Simulation summary

* zinc-blende boron nitride, Mg_B-C_N, lowest formation energy configuration for each q: HSE06 hybrid DFT (remark: not checked against measurements) formation energy relative to the unstrained crystal at -1.5% hydrostatic volume strain, defect charge 0 412 meV, formation energy relative to the unstrained crystal at +1.5% hydrostatic volume strain, defect charge 0 -407 meV, change in defect formation energy at +2% biaxial strain in the (001) plane, most favorable orientation, charge state 0 -891 meV, strain-induced shift in formation energy for the lowest-energy defect orientation, uniaxial stress along [110], -1% strain, q = 0 164 meV, strain-induced shift in formation energy for the lowest-energy defect orientation, uniaxial stress along [110], +1% strain, q = 0 -250 meV
* zinc oxide, Ga_Zn-Ag_Zn, lowest formation energy configuration for each q: HSE06 hybrid DFT (remark: not checked against measurements) shift of the defect formation energy on -1.5% hydrostatic volume change, q = +1, Fermi level pinned at the valence band maximum 98 meV, shift of the defect formation energy on +1.5% hydrostatic volume change, q = +1, Fermi level pinned at the valence band maximum -96 meV, formation enthalpy change of the defect in charge state +1 with +2% equibiaxial strain in the (001) plane, Fermi energy at the valence-band edge -283 meV, E_form(ε = -1%) − E_form(ε = 0), uniaxial σ ∥ [100], q = +1, EF = EV, lowest-energy orientation 39 meV, E_form(ε = +1%) − E_form(ε = 0), uniaxial σ ∥ [100], q = +1, EF = EV, lowest-energy orientation -48 meV
* zinc-blende InP (space group F-43m), Se on P's site, in its lowest form at each charge: HSE06 hybrid DFT shift of the defect formation energy on -1.5% hydrostatic volume change, q = +1, Fermi level pinned at the valence band maximum 57 meV, shift of the defect formation energy on +1.5% hydrostatic volume change, q = +1, Fermi level pinned at the valence band maximum -55 meV, formation enthalpy change of the defect in charge state +1 with -2% equibiaxial strain in the (001) plane, Fermi energy at the valence-band edge 140 meV, formation enthalpy change of the defect in charge state +1 with +2% equibiaxial strain in the (001) plane, Fermi energy at the valence-band edge 53 meV, ΔEf (q = +1, EF = E_VBM) at -1% strain under uniaxial stress along [110] 68 meV, ΔEf (q = +1, EF = E_VBM) at +1% strain under uniaxial stress along [110] 14 meV
* 4H-silicon carbide (space group P6₃mc), Vac_Si-P_Si, lowest formation energy configuration for each q: HSE06 hybrid DFT (remark: the spin is unsure; not checked against measurements) formation energy relative to the unstrained crystal at -1.5% hydrostatic volume strain, defect charge 0 -13 meV, formation energy relative to the unstrained crystal at +1.5% hydrostatic volume strain, defect charge 0 -1 meV, ΔE_form (-2% biaxial strain, (001) plane, q = 0) -111 meV, ΔE_form (+2% biaxial strain, (001) plane, q = 0) -43 meV, strain-induced shift in formation energy for the lowest-energy defect orientation, uniaxial stress along [100], -1% strain, q = 0 -17 meV, strain-induced shift in formation energy for the lowest-energy defect orientation, uniaxial stress along [100], +1% strain, q = 0 -7 meV
* aluminum arsenide, Vac_Al-O_As, lowest formation energy configuration for each q: HSE06 hybrid DFT (remark: not checked against measurements) shift of the defect formation energy on -1.5% hydrostatic volume change, q = -1, Fermi level pinned at the valence band maximum -246 meV, shift of the defect formation energy on +1.5% hydrostatic volume change, q = -1, Fermi level pinned at the valence band maximum 220 meV, formation energy shift for q = -1 at EF = EV under +2% in-plane biaxial strain on (001), energetically preferred orientation 96 meV, E_form(ε = -1%) − E_form(ε = 0), uniaxial σ ∥ [110], q = -1, EF = EV, lowest-energy orientation -215 meV, E_form(ε = +1%) − E_form(ε = 0), uniaxial σ ∥ [110], q = -1, EF = EV, lowest-energy orientation -2 meV
* argutite (germanium dioxide), Rh_Ge, lowest formation energy configuration for each q: HSE06 hybrid DFT (remark: not checked against measurements) shift of the defect formation energy on -1.5% hydrostatic volume change, q = -1, Fermi level pinned at the valence band maximum 122 meV, shift of the defect formation energy on +1.5% hydrostatic volume change, q = -1, Fermi level pinned at the valence band maximum -114 meV, formation enthalpy change of the defect in charge state -1 with -2% equibiaxial strain in the (001) plane, Fermi energy at the valence-band edge 172 meV, formation enthalpy change of the defect in charge state -1 with +2% equibiaxial strain in the (001) plane, Fermi energy at the valence-band edge -84 meV, ΔEf (q = -1, EF = E_VBM) at -1% strain under uniaxial stress along [100] 23 meV, ΔEf (q = -1, EF = E_VBM) at +1% strain under uniaxial stress along [100] -13 meV
* silicon, Liᵢ-Au_Si, lowest formation energy configuration for each q: HSE06 hybrid DFT (remark: the spin is unsure) formation energy relative to the unstrained crystal at -1.5% hydrostatic volume strain, defect charge 0 82 meV, formation energy relative to the unstrained crystal at +1.5% hydrostatic volume strain, defect charge 0 -81 meV, change in defect formation energy at -2% biaxial strain in the (001) plane, most favorable orientation, charge state 0 19 meV, change in defect formation energy at +2% biaxial strain in the (001) plane, most favorable orientation, charge state 0 -209 meV, strain-induced shift in formation energy for the lowest-energy defect orientation, uniaxial stress along [110], -1% strain, q = 0 0 meV, strain-induced shift in formation energy for the lowest-energy defect orientation, uniaxial stress along [110], +1% strain, q = 0 -88 meV
* aluminum nitride, Nᵢ-Hf_Al, lowest formation energy configuration for each q: HSE06 hybrid DFT (remark: not checked against measurements) formation energy relative to the unstrained crystal at -1.5% hydrostatic volume strain, defect charge 0 342 meV, formation energy relative to the unstrained crystal at +1.5% hydrostatic volume strain, defect charge 0 -331 meV, ΔE_form (-2% biaxial strain, (001) plane, q = 0) 1035 meV, ΔE_form (+2% biaxial strain, (001) plane, q = 0) -965 meV, strain-induced shift in formation energy for the lowest-energy defect orientation, uniaxial stress along [100], -1% strain, q = 0 172 meV, strain-induced shift in formation energy for the lowest-energy defect orientation, uniaxial stress along [100], +1% strain, q = 0 -182 meV
* hexagonal lanthanum oxide, Hf_La-Hf_La, lowest formation energy configuration for each q: HSE06 hybrid DFT (remark: depends on the cell's size; not checked against measurements) shift of the defect formation energy on -1.5% hydrostatic volume change, q = +2, Fermi level pinned at the valence band maximum -53 meV, shift of the defect formation energy on +1.5% hydrostatic volume change, q = +2, Fermi level pinned at the valence band maximum 30 meV, formation enthalpy change of the defect in charge state +2 with -2% equibiaxial strain in the (001) plane, Fermi energy at the valence-band edge -510 meV, formation enthalpy change of the defect in charge state +2 with +2% equibiaxial strain in the (001) plane, Fermi energy at the valence-band edge 518 meV, E_form(ε = -1%) − E_form(ε = 0), uniaxial σ ∥ [100], q = +2, EF = EV, lowest-energy orientation -5 meV, E_form(ε = +1%) − E_form(ε = 0), uniaxial σ ∥ [100], q = +2, EF = EV, lowest-energy orientation 42 meV
* gallium arsenide, Ga_As-B_Ga, lowest formation energy configuration for each q: HSE06 hybrid DFT shift of the defect formation energy on -1.5% hydrostatic volume change, q = -1, Fermi level pinned at the valence band maximum -125 meV, shift of the defect formation energy on +1.5% hydrostatic volume change, q = -1, Fermi level pinned at the valence band maximum 115 meV, formation energy shift for q = -1 at EF = EV under -2% in-plane biaxial strain on (001), energetically preferred orientation -363 meV, formation energy shift for q = -1 at EF = EV under +2% in-plane biaxial strain on (001), energetically preferred orientation -25 meV, E_form(ε = -1%) − E_form(ε = 0), uniaxial σ ∥ [110], q = -1, EF = EV, lowest-energy orientation -160 meV, E_form(ε = +1%) − E_form(ε = 0), uniaxial σ ∥ [110], q = -1, EF = EV, lowest-energy orientation -8 meV
* monoclinic hafnium oxide, N_O-N_O, lowest formation energy configuration for each q: HSE06 hybrid DFT (remark: the spin is unsure; the supercell may bias an open shell's anisotropy; not checked against measurements) shift of the defect formation energy on -1.5% hydrostatic volume change, q = +2, Fermi level pinned at the valence band maximum 75 meV, shift of the defect formation energy on +1.5% hydrostatic volume change, q = +2, Fermi level pinned at the valence band maximum -92 meV, formation enthalpy change of the defect in charge state +2 with -2% equibiaxial strain in the (001) plane, Fermi energy at the valence-band edge 3 meV, formation enthalpy change of the defect in charge state +2 with +2% equibiaxial strain in the (001) plane, Fermi energy at the valence-band edge -148 meV, ΔEf (q = +2, EF = E_VBM) at -1% strain under uniaxial stress along [100] -12 meV, ΔEf (q = +2, EF = E_VBM) at +1% strain under uniaxial stress along [100] 9 meV
* cubic yttrium oxide (space group Ia-3), Sc_Y, lowest formation energy configuration for each q: HSE06 hybrid DFT (remark: not checked against measurements) formation energy relative to the unstrained crystal at -1.5% hydrostatic volume strain, defect charge 0 -111 meV, formation energy relative to the unstrained crystal at +1.5% hydrostatic volume strain, defect charge 0 106 meV, change in defect formation energy at -2% biaxial strain in the (001) plane, most favorable orientation, charge state 0 -150 meV, change in defect formation energy at +2% biaxial strain in the (001) plane, most favorable orientation, charge state 0 144 meV, strain-induced shift in formation energy for the lowest-energy defect orientation, uniaxial stress along [110], -1% strain, q = 0 -39 meV, strain-induced shift in formation energy for the lowest-energy defect orientation, uniaxial stress along [110], +1% strain, q = 0 20 meV